First-principles data

Within PET-OMat-S (machine-learned potential), Zr2Mn2CSi2 [I4/mmm, No. 139] is found to have a ΔH_f of -0.65 eV/atom.
Within RPA@PBEsol, AlRh2Fe [P4/mmm, No. 123] (remark: doubtful: it includes the strain energy of another functional's geometry) is found to have a ΔH_f of -0.64 eV/atom.
Within GGA-PBEsol, ScNdAs [I4/mmm, No. 139] is found to have a ΔH_f of -1.06 eV/atom.
Within MS0, SnPb3Se4 [C2/m, No. 12] is found to have a ΔH_f of -0.47 eV/atom.